DFT results

## Mg$_4$NiZn in Fmmm, Ga$_{\mathrm{Zn}}$ center, 1 out of 4
OFR2 results
D(E) averaged from about 0.4 eV below to about 0.4 eV above E$_F$: 0.408 states/eV per atom